Calculated properties

Calculations on Cs2NiCl5 [No. 107] with DFT-PBEsol yield a conduction-band effective mass of 1.88 m0.

With r2SCAN+rVV10+SOC, we obtain for the (100) surface of Ca2Pd3 [P4/mbm] (14.0 Å film) (remark: doubtful: it includes the strain energy of another functional's geometry) a surface energy per unit area of 1.1 J/m2.

With DFT-HSE06, we obtain for Ta7Nb7V7C12P2 [No. 146] (large pair separation) an electronic density of states near the Fermi level (within about 0.4 eV) of 0.372 states/eV per atom.

Calculations on the (10-10) surface of W2Co3Ni3 [R32] (3.9 Å film) with DFT-r2SCAN yield a surface energy per unit area of 2.5 J/m2.

Calculations on a neutral F vacancy (next to 2 Ag) in AgBi2F8 [C2/m] (33-atom cell) with DFT-r2SCAN yield an electronic density of states near the Fermi level (within about 0.4 eV) of 0.163 states/eV per atom.

Calculations on a neutral vacancy on the titanium sublattice in Ti6Rh7Al16 [No. 225] (29 atoms per supercell) with r2SCAN+rVV10 yield an electronic density of states near the Fermi level (within about 0.4 eV) of 0.562 states/eV per atom.

With DFT (LDA), we obtain for YAgAl4Ge2 [R-3m] (remark: doubtful: it includes the strain energy of another functional's geometry) an E_f of -0.3 eV/atom.

Calculations on KRuO3 [No. 166] with PET-OMat-S (machine-learned potential) yield an average volume per atom of 15 Å3/atom.

Calculations on a sheet of W2SnS4Se2 with DFT (LDA) (remark: doubtful) yield an ionisation energy of 5.8 eV.

With sX-LDA, we obtain for NaLiBe2As2 (11-20) [No. 164] (3.8 Å slab) an ionisation energy of 4.6 eV.

With PET-OMat-S (machine-learned potential), we obtain for Zn3SSeTe [No. 44] an average volume per atom of 24 Å3/atom.

With DFT-r2SCAN, we obtain for a neutral lithium interstitial defect in CsMnCrF6 [No. 149] (27 atoms per supercell) a maximum change in position of a host atom of 0.285 angstrom.

Calculations on molybdenum replacing tin in ZrSnS4 [No. 31] (substituted fraction x = 1/4) with DFT (LDA) (remark: doubtful) yield a total magnetization of the cell of 0.222 Bohr magnetons and a maximum atom-resolved spin moment of 0.125 Bohr magnetons.

Calculations on the (101) surface of YCu4Zn2 [I4/mmm] (7.8 Å film) with r2SCAN+SOC yield a calculated Eg of 0.0 eV.

Calculations on Ba2PdPH (100) [No. 11] (13.0 Å slab) with mTASK yield an ionisation energy of 0.5 eV.

Calculations on Sc3Pt2 [P-3m1] with DFT-PBEsol yield an average volume per atom of 20 Å3/atom.

With DFT-r2SCAN, we obtain for HgN2 [C2/m] a conduction-band effective mass of 0.22 m0.

With OFR2, we obtain for RuRh4 (10-11) [No. 166] (4.6 Å slab) a calculated Eg of 0.0 eV.

With DFT-r2SCAN, we obtain for a neutral vacancy on the aluminum sublattice (next to 2 Rh and 6 Ru) in Ru2RhAl3 [No. 164] (36 atoms per supercell) an electronic density of states near the Fermi level (within about 0.4 eV) of 0.649 states/eV per atom.

Calculations on TiIr2Al8 [No. 71] with PET-MAD-S 1.6 (machine-learned potential) yield an E_f of -0.6 eV/atom.

With HSE12, we obtain for RuRh2Pd (11-20) [No. 166] (6.7 Å slab) a WF of 4.5 eV.

With MS-B86bl, we obtain for Ru substituting for Co in Co2AlSi2 [P-3m1] (1 in 12) (remark: doubtful: it includes the strain energy of another functional's geometry) a ΔE_sub of 0.5 eV.

Calculations on VMo2 (010) [No. 63] (13.0 Å slab) with DFT-HSE06 (remark: doubtful: it includes the strain energy of another functional's geometry) yield a surface energy per unit area of 3.3 J/m2.

Calculations on Rb4OBr2 [No. 139] with r2SCAN+D3(BJ) (remark: doubtful: it includes the strain energy of another functional's geometry) yield an E_f of -1.7 eV/atom.